Task: estimate the r2SCAN+rVV10 result for AcBN2 (space group P-1, #2).
Answer: E_f -1.55 eV atom⁻¹

Q: What does r2SCAN give for LaAgMgSe3 (space group Pc, #7)?
A: The E_f is -1.48 eV atom⁻¹.